First-principles data

With optB88-vdW, we obtain for Y3TiO6 (R3) (remark: doubtful: it includes the strain energy of another functional's geometry) a mixing energy relative to Y2O3 and Ti2O3 in the R-3c structure of 72.54 meV per atom.